{"compound": "Cu", "space_group": "Fm-3m", "system": "solute Ge on the (111) surface, unreconstructed, with the A step (close-packed, with a square microfacet), on the vicinal (557) surface with terraces 12.4 Å wide, one Ge per 7.6 Å of step, with Ge in place of a step-edge Cu atom", "method": "DFT-PBEsol", "z − z(unrelaxed step edge) [Å]": -0.01, "Δx from the unrelaxed step edge (+x towards the lower terrace) [Å]": -0.10, "closest Ge-Cu contact [Å]": 2.49}
{"compound": "ruthenium", "space_group": "P63/mmc, hexagonal", "system": "atomic boron adsorbed on the (0001) surface, unreconstructed, with the A step (close-packed, with a square microfacet), on the vicinal (01-19) surface with terraces 10.5 Å wide on average, between A and B steps in turn, one B per 8.1 Å of step, with B at the step, in an fcc hollow, bonded to 2 Ru of the terrace and 1 Ru of the step's edge", "method": "DFT-PBEsol", "z − z(unrelaxed step edge) [Å]": 1.20, "Δx from the unrelaxed step edge (+x towards the lower terrace) [Å]": -1.61, "closest B-Ru contact [Å]": 2.01}
{"compound": "iridium", "space_group": "Fm-3m, cubic", "system": "atomic chlorine adsorbed on the (111) surface, surface: vicinal (332) (unreconstructed), step: B (close-packed, triangular microfacet), terrace width: 12.5 Å, coverage: 1 Cl/8.1 Å of step, site: hcp at step, coordination: 1 Ir_edge + 2 Ir_terrace", "method": "DFT-PBEsol", "z − z(unrelaxed step edge) [Å]": 1.88, "Δx from the unrelaxed step edge (+x towards the lower terrace) [Å]": -1.47, "closest Cl-Ir contact [Å]": 2.40}
{"compound": "molybdenum", "space_group": "Im-3m, cubic", "system": "atomic bromine adsorbed on the (110) surface, Br adsorbed at the step of unreconstructed (5 4 -1) (step line along [1-11], 11.5 Å terraces), one per 8.1 Å of step, bonded to 2 Mo of the terrace and 1 Mo of the step edge", "method": "DFT-PBEsol", "z − z(unrelaxed step edge) [Å]": 2.00, "Δx from the unrelaxed step edge (+x towards the lower terrace) [Å]": -1.65, "closest Br-Mo contact [Å]": 2.63}